Calculated properties

formula & case & functional & remark & vacancy-hop activation energy relative to Ti self-diffusion (migration barrier difference minus binding energy) [eV] \\
\hline
substitutional gallium on an titanium site in a-Ru$_{50}$Ti$_{50}$ & averaged over the different sites & r2SCAN meta-GGA & this method missed its lab check; a learned potential made the glass; only 1 site gave a value; sites were chosen for an easy hop of the host's atom & -0.11 \\
substitutional palladium on an titanium site in a-TiSi & averaged over the different sites & PBEsol on r²SCAN geometries & not checked against measurements; a learned potential made the glass; some hops differ from the host atom's; other atoms move most in some hops; sites were chosen for an easy hop of the host's atom & -0.50 \\
substitutional germanium on an titanium site in a-Ru$_{50}$Ti$_{50}$ & averaged over the different sites & r2SCAN meta-GGA & this method missed its lab check; a learned potential made the glass; only 1 site gave a value; sites were chosen for an easy hop of the host's atom & -0.30 \\